Ti3Cu2Al [P4/mmm], neutral Al vacancy, 24-atom cell / PBEsol / DOS within ~0.4 eV of EF: 1.208 states/eV per atom